Computed values

compound & symmetry & case & functional & remark & result \\
\hline
monoclinic HfO2 & P21/c & Au on Hf's site, charge -1, atom: Au with 4 O at 1.96 to 2.03 Å, part of the defect & HSE06 ΔSCF on r2SCAN geometries & such values missed their lab check, which had only other elements; the frozen core may make Au's shifts too large & Au 4f core-level shift with respect to Au_Hf in the -3 charge state 3.15 eV \\
diamond cubic Si & Fd-3m & Au on Si's site next to interstitial Si, charge -1, atom: Au with 5 Si at 2.29 to 2.58 Å, part of the defect & HSE06 ΔSCF on r2SCAN geometries & such values missed their lab check, which had only other elements; the reference defect: the ground state's spin is unsure; one k-point can split like atoms by about 0.3 eV; the frozen core may make Au's shifts too large & Au 4f core-level shift with respect to Au_Si in the -1 charge state -0.25 eV \\
β-silicon nitride & - & point defect Au$_{i}$, charge +1, atom: Au with 9 N at 2.37 to 2.86 Å and 3 Si at 2.74 Å, part of the defect & PBEsol ΔSCF on r2SCAN geometries & such values missed their lab check, which had only other elements; the frozen core may make Au's shifts too large & Au 4f core-level shift with respect to Au_Si in the -3 charge state 2.69 eV \\